Sc$_{2}$YAl$_{3}$O$_{9}$ (space group Cmmm, No. 65) | vdW-DF-cx | calculated E$_{g}$: 1.59 eV
MgSiSb$_{2}$O$_{8}$ (space group Amm2, No. 38) | TPSS | calculated E$_{g}$: 1.23 eV
TiGe (space group F-43m) | HSE06 | calculated E$_{g}$: 0.71 eV
Pb2ZrTiO6 (space group Fm-3m) | HSE06 | calculated E$_{g}$: 3.56 eV
TaNbO5 (space group Pmm2), +2.25% shear strain between [100] and [001] | HSE06@PBE | calculated E$_{g}$: 3.94 eV
TiCuAl$_{2}$ (space group R3m, No. 160) | PBE | calculated E$_{g}$: 0.00 eV
cubic Cs3Sb (space group Fm-3m), +2.4% biaxial strain in the (110) plane | GLLB-SC | calculated E$_{g}$: 2.22 eV; vs expt.: unstrained Cs3Sb (DO3, Fm-3m): band gap 1.6 eV
BiInBr6, sheet | PBEsol | calculated E$_{g}$: 2.90 eV